Simulation summary

| Crystal | Space group | Case | Functional | Result |
|---|---|---|---|---|
| ordered Pd4Te0.5S0.5 | P-4, No. 81 | -2.4% biaxial strain in the (001) plane | CHGNet 0.3.0 (machine-learned potential) | volume 16 Å^3/atom |
| chalcopyrite-type CuPN2 | - | - | GAM | lowest zone-center optical phonon frequency (negative if imaginary) 95.08 cm⁻¹; mean electronic dielectric constant ε∞ 5.856; mean long-wavelength refractive index 2.420; linear birefringence (e-ray index minus o-ray index) -0.026 |
| CaScZn4 intermetallic | F-43m, No. 216 | - | r2SCAN meta-GGA | ρ 5.367 g/cm^3; avg. NN distance rNN 2.806 Å; lattice parameter a 7.541 Å; average distance from the Sc site to its 16 nearest neighbors 3.160 Å |
| RuPSe | P21/c, No. 14 | +0.75% biaxial strain in the (001) plane | DFT (PBEsol) | computed lowest direct band-gap energy E_dir 0.887 eV |
| CaAuGa6 intermetallic | P4/mmm, No. 123 | - | DFT (PBEsol) | electron-phonon resistivity at 300 K 23 μΩ-cm |
| TiIrAuCu intermetallic | Pmmm, No. 47 | - | r2SCAN meta-GGA | volume 15 Å^3/atom |
| Ga5Al3Sb2As6 | Amm2 | - | TM | hole effective mass mh* harmonically averaged over directions 0.308 m₀ |
| α-SrSiO3 | C2/c | -0.8% biaxial strain in the (100) plane | vdW-DF-C09 | computed lowest direct band-gap energy E_dir 4.768 eV |
| TaVSi4 (tantalum vanadium silicide) | Cm, No. 8 | - | HISS | electronic DOS in a window of about ±0.2 eV centered on the Fermi energy 0.426 states/eV per atom |
| Ca3PN3 | P4/mmm | on the lattice of Ca3BN3 | PET-MAD-S 1.6 (machine-learned potential) | lowest zone-center optical phonon frequency (negative if imaginary) -451.6 cm⁻¹ |
| MgCd2C3N6 | C2/m | - | PET-OMAD-S (machine-learned potential) | G_Hill 24.92 GPa; E_VRH 68.76 GPa; highest Gamma-point phonon wavenumber of the calculated cell 2055 cm⁻¹; enthalpy of mixing ΔH_mix from the R-3m end members MgCN2 and CdCN2 0.305 meV atom⁻¹; polycrystalline Poisson's ratio ν (Hill average) 0.380; polycrystalline P-wave velocity 5.556 km/s |
| K2Se (potassium selenide) | Pnma, No. 62 | - | r2SCAN+D4 | static k value 8 |